An O atom (neighbours Zn at 1.89 Å (which has 4 O), Zn at 2.00 Å (4 O), Zn at 2.02 Å (4 O), In at 2.23 Å (6 O)) in amorphous InGaZnO4 (cooled at 270 K/ps) (defect-free, quenched sample 1, 1 eV broadening, energy scale calibrated to ZnO's measured peak) was studied in LAK with a full core hole on r²SCAN geometries (remark: not checked against measurements; a learned potential made the glass), where its cross section at the 1st of 3 maxima in the O K-edge NEXAFS spectrum equals 1.03 Mb, its O K-edge XAS intensity at the top of peak 2 of 3 (as a cross section) equals 0.68 Mb and its O K-edge XANES peak cross-section (peak 3 of 3) equals 0.41 Mb.